WC gives PdLaLi [P-62m] a DOS near E_F (about ±0.2 eV) of 0.583 states/eV per atom.
DFT-LDA predicts that Bi3In3Cu [Fmm2] has a DOS near E_F (about ±0.2 eV) of 0.428 states/eV per atom.
WC predicts that MoWV6 [P4/mmm] has a DOS near E_F (about ±0.2 eV) of 1.439 states/eV per atom.
HSE gives BiY2O2 [I4/mmm] (+2.4% axial strain in the [100] direction) a DOS near E_F (about ±0.2 eV) of 0.108 states/eV per atom.
HLE17 gives Nb4TiC4 [I4/m] (-2% axial strain in the [110] direction) a DOS near E_F (about ±0.2 eV) of 0.439 states/eV per atom.
WC gives SnSmO [P4/nmm] (at the lattice parameters of LuSnO) a DOS near E_F (about ±0.2 eV) of 2.308 states/eV per atom, a spin polarization near E_F of 85.37 % and a maximum local spin moment of 5.170 μ_B.
r2SCAN+SOC predicts that InMn5 [Cmmm] (remark: doubtful) has a DOS near E_F (about ±0.2 eV) of 0.889 states/eV per atom, a maximum local spin moment of 3.556 μ_B and a maximum absolute m_orb over all atomic sites of 0.011 μ_B.
WC gives Zn3Au2Ni3 [P-4m2] (+0.75% axial strain in the [001] direction) a DOS near E_F (about ±0.2 eV) of 0.412 states/eV per atom.